DFT results

Formula & Symmetry & Case & Theory & Result \\
\hline
Hg2SiTe4 & I-4 & - & r2SCAN+rVV10 & shear modulus 17 GPa; Young's modulus 44 GPa \\
Al2Te2Se & Cc & temperature: 600, bands: hse06, carriers: electrons, doping: 19 & AMSET without the carriers' screening of phonons (r2SCAN's bands fitted to HSE06's, with spin-orbit coupling) & mobility of electrons at 600 K by AMSET 17 cm²/(V s); mobility of electrons at 600 K by AMSET along the second-best axis 14 cm²/(V s); share of polar phonons in the pure crystal's scattering of electrons at 600 K 88 %; rate at which polar phonons scatter electrons in the pure crystal at 600 K 152.2 per ps; mobility with 10¹⁹ electrons per cm³ at 600 K by AMSET 14 cm²/(V s); conductivity with 10¹⁹ electrons per cm³ at 600 K by AMSET 22 S/cm \\
Sr2CoO3 & Immm & - & Meep, on r2SCAN & wire-grid extinction ratio at 248 nm 10.7 dB; wire-grid transmittance at 248 nm 60 % \\
BaMg2Sn2 & P4/nmm & - & r2SCAN & mean ε2 of the transitions between bands from 800 to 2500 nm 9.8; mean absorption of a small sphere in water from 700 to 1350 nm 5.1 μm² per μm³; mean absorption of a small sphere in water from 400 to 700 nm 11.7 μm² per μm³ \\